Calculated properties

Calculations on a Ga dangling bond (backed by three N) with Mg in place of the Ga near the interface of Si3N4 on the polar faces of GaN (0.6 Å into the GaN from interface 1, the Ga face, (0001), of GaN against Si3N4) with DFT (r2SCAN) (remark: one site in one model; shallow levels aren't counted) yield a stable charge across the gap of GaN of 0.00 e. With DFT (r2SCAN), we obtain for Al-on-Ga substitution close to the interface of a pseudomorphic Al0.25Ga0.75N layer on GaN(0001) (depth 4.2 Å in GaN, interface 2 = N-polar (000-1) GaN meeting Al0.25Ga0.75N, 4 N nearest neighbours) (remark: one site in one model; shallow levels aren't counted) a stable charge across the gap of GaN of 0.00 e. With DFT (r2SCAN), we obtain for interstitial hydrogen close to the interface between SiO2 and GaN(1-100) (in GaN, 1.3 Å from interface 2, +1 charge state attached to 1 N, -1 charge state attached to 3 Ga) (remark: one site in one model; shallow levels aren't counted) a stable charge across the gap of GaN of 1 e.